At the DFT-r2SCAN level, InBi (#129) shows an energy of formation of -0.03 eV/atom.
At the DFT-r2SCAN level, YCuSSe (#35) shows an energy of formation of -1.48 eV/atom.
At the rev-vdW-DF2 level, HfZrGe2O8 (Cm) (remark: doubtful: it includes the strain energy of another functional's geometry) shows an energy of formation of -2.66 eV/atom.
At the PBEsol+SOC level, NaIF6 (R-3) shows an energy of formation of -1.96 eV/atom.
According to DFT-r2SCAN, Cu₂CrS₄ (#111) (remark: doubtful: it includes the strain energy of another functional's geometry) has an energy of formation of -0.45 eV/atom.
At the SevenNet-l3i5 (machine-learned potential) level, NaLi2F3 (Immm) shows an energy of formation of -2.87 eV/atom.
At the DFT-HSE06 level, GaAl3N2P2 (P3m1) shows an energy of formation of -0.57 eV/atom.
At the DFT-HSE06 level, Li₂MgBr₃Cl (#38) shows an energy of formation of -1.77 eV/atom.